P-3m1 HfS2(0001) on R-3 CaSnO3(0001) by r2SCAN+rVV10 with HSE06 band edges -> band offset VBM(HfS2) − VBM(CaSnO3) -0.522 eV, band offset CBM(HfS2) − CBM(CaSnO3) -3.48 eV
BaHBr(001) on Te2SO7(010) by r2SCAN+rVV10 with HSE06 band edges -> band offset VBM(BaHBr) − VBM(Te2SO7) 3.33 eV, band offset CBM(BaHBr) − CBM(Te2SO7) 2.58 eV
R-3m RbLuO2(0001) on F-43m GaAs(100) by r2SCAN+rVV10 with HSE06 band edges -> band offset VBM(RbLuO2) − VBM(GaAs) 0.334 eV, band offset CBM(RbLuO2) − CBM(GaAs) 4.20 eV
InGaSb2(100) [zincblende (110)] on NaF(100), fit 2 by r2SCAN+rVV10 with HSE06 band edges -> band offset VBM(InGaSb2) − VBM(NaF) 4.91 eV, band offset CBM(InGaSb2) − CBM(NaF) -3.81 eV
TlF(100) on Sb2Te3(0001) by r2SCAN+rVV10 with HSE06 band edges -> band offset VBM(TlF) − VBM(Sb2Te3) -1.34 eV, band offset CBM(TlF) − CBM(Sb2Te3) 1.94 eV
Sr2Sn(001) on BaSrTi2O6(110) [perovskite (100)] by r2SCAN+rVV10 with HSE06 band edges -> band offset VBM(Sr2Sn) − VBM(BaSrTi2O6) 3.20 eV, band offset CBM(Sr2Sn) − CBM(BaSrTi2O6) 0.427 eV
SrBr2(100) on Ge(111) by r2SCAN+rVV10 with HSE06 band edges -> band offset VBM(SrBr2) − VBM(Ge) -2.89 eV, band offset CBM(SrBr2) − CBM(Ge) 1.94 eV
CdCN2(01-12) on GeSb2Te4(0001) by r2SCAN+rVV10 with HSE06 band edges -> band offset VBM(CdCN2) − VBM(GeSb2Te4) -0.750 eV, band offset CBM(CdCN2) − CBM(GeSb2Te4) 2.62 eV